Formula & System & Method & Remark & Result \\
\hline
NiAl(110) with 1.1 Br per nm² on the terrace & etch step *NiBr + *Br → NiBr2(g) (the Ni is an adatom, and takes Br from the terrace), A = 0.92 nm² per surface cell & RPBE//r²SCAN+rVV10 & not checked against measurements; the open-shell product is less sure & reaction energy (to the separated products) 1.69 eV; desorption energy of the gaseous product 1.78 eV; desorption energy of the gaseous product (from its lowest adsorbed form found) 1.88 eV \\
diffusion of V_Al along the Σ3 (111) symmetric tilt grain boundary with a [1-10] tilt axis in CsCl-type RhAl & - & RPBE & not checked against measurements & segregation energy from the same defect in bulk RhAl (negative if bound) -0.69 eV \\